## Ga$_{7}$GeNi$_{2}$Y$_{2}$ in Amm2, (001) slab, no spin
DFT (r2SCAN) results
surface energy: 1.06 J m⁻²

## Ru$_{2}$WZn in Fm$\bar{3}$m, (331) slab
DFT (r2SCAN) results
surface energy: 3.00 J m⁻²

## SSb$_{2}$Se$_{2}$ in R$\bar{3}$m, (0001) slab
r²SCAN+rVV10 results
surface energy: 0.16 J m⁻²

## ScAuSi in P-6m2, (10-13) surface
DFT (r2SCAN) results
surface energy: 1.47 J m⁻²

## CoV$_{8}$ in I4/mmm, (411) slab
DFT (r2SCAN) results
surface energy: 2.81 J m⁻²

## BaS$_{4}$Sn$_{3}$ in R$\bar{3}$m, (12$\bar{3}$8) slab
r²SCAN+rVV10 results
surface energy: 0.31 J m⁻²

## Al$_{8}$Fe$_{4}$Sc in I4/mmm, (101) slab
DFT (r2SCAN) results
surface energy: 1.91 J m⁻²

## Rb2Te in P63/mmc, (11-22) surface
DFT (r2SCAN) results
remark: perhaps lowered by a distortion
surface energy: 0.22 J m⁻²

## Co$_{2}$Fe$_{8}$Ga in C2/m, (40$\bar{3}$) slab
DFT (r2SCAN) results
surface energy: 2.41 J m⁻²

## L12 Pt3In in Pm-3m, (111) surface
DFT (r2SCAN) results
surface energy: 1.42 J m⁻²

## GaLaNi in P2$_{1}$/c, (11$\bar{1}$) slab, no spin
DFT (r2SCAN) results
surface energy: 1.19 J m⁻²

## Cu$_{3}$NaNi$_{4}$O$_{12}$ in Im$\bar{3}$, (321) slab
DFT (r2SCAN) results
surface energy: 1.58 J m⁻²